DFT results

Calculations on Na2SrGeBr6 in R3 with r2SCAN+rVV10+SOC yield a formation energy of -1.76 eV/atom.
With PET-OMat-S (machine-learned potential), we obtain for YScCu2 in Fm-3m, No. 225 a formation energy of -0.24 eV/atom.
Calculations on CdIn2GeAs4 in I-42m with SG4 yield a formation energy of -0.07 eV/atom.
With LDA, we obtain for Ca2MgAsSb in Cmc21, No. 36 a formation energy of -1.03 eV/atom.
With HSE06, we obtain for MgHg2Zn2Te5 in Imm2, No. 44 a formation energy of -0.56 eV/atom.
With HSE06, we obtain for LiBa4AuC2O10 in I-42m a formation energy of -2.14 eV/atom.
With BLYP, we obtain for Hf3N in R-3c, No. 167 a formation energy of -0.90 eV/atom.
Calculations on ordered Mg0.5Hg0.5S in R3m, No. 160 with r2SCAN yield a formation energy of -0.91 eV/atom.
With HSE06, we obtain for Au4Zn3 in I4/mmm a formation energy of -0.19 eV/atom.
Calculations on NaLiBe2As2 in P-3m1, No. 164 with MACE-MPA-0 (machine-learned potential) yield a formation energy of -0.43 eV/atom.
With MACE-MPA-0 (machine-learned potential), we obtain for LaNi2B2 in C2/c a formation energy of -0.48 eV/atom.
Calculations on Ga2AlP2As in I-4m2, No. 119 with PET-OMAD-S (machine-learned potential) yield a formation energy of -0.42 eV/atom.
With AM05, we obtain for LiAgGa2S4 in I-4, No. 82 a formation energy of -0.73 eV/atom.
Calculations on TaO2At in Cmcm, No. 63 with LDA (remark: doubtful: it includes the strain energy of another functional's geometry) yield a formation energy of -2.38 eV/atom.
Calculations on Y3Pt2CuAl3 in P-62m, No. 189 with r2SCAN yield a formation energy of -0.98 eV/atom.
With RPA@r2SCAN, we obtain for VCr2 in C2/m, No. 12 a formation energy of -0.08 eV/atom.
With r2SCAN, we obtain for Cs4TeHI in I4mm, No. 107 a formation energy of -1.15 eV/atom.
With r2SCAN, we obtain for La4RuCu in Cmmm, No. 65 a formation energy of -0.11 eV/atom.
Calculations on LiAuMoO4 in I-4, No. 82 with r2SCAN yield a formation energy of -1.56 eV/atom.
With PBEsol, we obtain for GaIn2P3 in Imm2, No. 44 a formation energy of -0.26 eV/atom.
Calculations on ordered CaI0.5Cl1.5 in Cm, No. 8 with LDA (remark: doubtful: it includes the strain energy of another functional's geometry) yield a formation energy of -2.43 eV/atom.
Calculations on W5Pt in Cmmm, No. 65 with PBEsol yield a formation energy of 0.10 eV/atom.
Calculations on Ti4V2C3 in P31m, No. 157 with SevenNet-l3i5 (machine-learned potential) yield a formation energy of -0.67 eV/atom.
With RPA@r2SCAN, we obtain for SrTe in F-43m a formation energy of -1.67 eV/atom.